Calculated properties

formula, space group, theory, real dielectric function ε1(633 nm), dielectric loss factor ε″ at 633 nm wavelength
tetragonal MoNb4Si3, No. 140, r²SCAN, 0.63, 25